r2SCAN with HSE06 band edges run on lithium titanium fluoride LiTiF₅ (C2/c, monoclinic), Li-site Pm (remark: further charges may be stable) finished: luminescence band width at 300 K for capture of a hole by the defect with charge +1 = 0.59 eV
r²SCAN run on Mo (Im-3m), V migration by the vacancy mechanism, bcc, on Mo's site, paired with a vacancy of Mo finished: barrier to long-range migration in three dimensions = 1.54 eV, highest solute-jump saddle-point energy Esp = 1.54 eV, Ea for diffusion = 4.65 eV, vacancy formation energy = 3.07 eV, impurity-vacancy binding energy (positive for attraction) = -0.04 eV; vs lab value: Mo (phase not stated): activation energy of diffusion 473.1 kJ/mol (polycrystal, for V, 1803 to 1998 K)
r2SCAN+rVV10 run on intermetallic BaSr₃Ir (P2₁, monoclinic), (001) surface, BaSr termination above Ir finished: workfunction = 2.49 eV
DD-RSH-CAM run on calcium bismuth selenide Ca₂Bi₂Se₅ (P3̄m1, trigonal), antisite Bi on the Se sublattice, Wyckoff position 2d (1/3, 2/3, 0.41) finished: E(+3/-1) - E_VBM = 0.68 eV, E_CBM - E(+3/-1) = 0.85 eV
r²SCAN run on V₁₋ₓFeₓ (x = 0.5) (Im3̄m, cubic), random solid solution finished: mean atomic volume = 12.3 Å³/atom
r²SCAN run on Cu3Au-type ZrPt₃, (110) surface, a half-occupied layer of Pt termination above ZrPt finished: workfunction = 4.67 eV
HSE run on zinc-blende GaAs (F-43m), Si on Ga's site next to Si on Ga's site finished: association energy ((Si_Ga-Si_Ga)⁺² formed from Si_Ga⁺¹ + Si_Ga⁺¹, positive means attraction) = -0.31 eV
r²SCAN run on α-quartz SiO2 (P3221), vacancy of Si next to interstitial Li (remark: the atom fills the vacancy; v_Si–Li_i(-3) may not be converged; v_Si(-4) may not be converged) finished: association energy ((V_Si-Liᵢ)⁻³ formed from V_Si⁻⁴ + Liᵢ⁺¹, positive means attraction) = 5.87 eV
r2SCAN with HSE06 band edges run on Cu2HfTe3 (C2/m), Nb on Hf's site, in the growth that favours it most finished: E_form at the VBM (q = +1) = 0.70 eV, E_form at the VBM (q = 0) = 0.86 eV, E_form at the VBM (q = -1) = 1.61 eV, E_form at the VBM (q = -2) = 2.69 eV
r²SCAN run on barium gold germanide BaAu₃Ge (P4/nmm, tetragonal), dilute solid solution of phosphorus (remark: it replaces Au) finished: solution energy referenced to the solute chemical potential at saturation = 0.34 eV, volume change = -4.5 Å³ per solute atom
HSE run on gadolinium zinc oxide Gd₂ZnO₄ (C2/m, monoclinic), (100) surface, O termination above O and Gd, from the bulk band edges finished: EA = 2.45 eV
HSE run on barium titanium oxide BaTi₆O₁₃ (P1̄, triclinic), (100) surface, O termination above O and TiO, from the bulk band edges finished: ionization potential (IP) = 8.19 eV